Computed values

formula, space group, case, method, remark, shortest interatomic distance from N in the bulk crystal (charge state +1) [Å], "q_Löwdin(N), bulk, defect charge +1 [e]"
C, Fd-3m, "N on C's site at the Lomer edge dislocation, Burgers vector 1/2⟨110⟩, line along ⟨110⟩, glide plane (001), core structure: 5/7 ring, one defect per 10.1 Å of line", r²SCAN, the crystal between the cell's cores is strongly sheared, 1.56, 0.00
SiC, F-43m, "substitutional N on the C site at the Si-core 90° Shockley partial, Burgers vector 1/6⟨112⟩, line along ⟨110⟩, glide plane (111), core structure: glide set, with the double-period reconstruction, one defect per 12.3 Å of line", r²SCAN, -, 1.91, -0.86